| compound | case | method | remark | ¹⁷O quadrupole coupling constant (C_Q) [MHz] | η_Q |
|---|---|---|---|---|---|
| amorphous In-Zn oxide (In:Zn = 1:3) | O atom (bonded to 1 In and 3 Zn at 1.93 to 2.21 Å), defect-free, quenched sample 3 | r2SCAN | such values missed their lab check; a learned potential made the glass | 2.35 | 0.25 |